Calculated properties

* monoclinic HfO2, complex of C replacing O and Zr replacing Hf, charge +3, spin 1/2, on the O site with 3 Hf at a mean 2.08 Å, about C1 symmetry, nucleus: Hf with 6 O at 2.03 to 2.28 Å and 1 C at 2.45 Å, 2.45 Å from the atom with the most spin: r2SCAN on HSE06 geometries (remark: the isotropic part lacks core polarization) isotropic ¹⁷⁷Hf hyperfine coupling a 54.8 MHz, axial ¹⁷⁷Hf hyperfine coupling b (A∥ = a + 2b) 6.35 MHz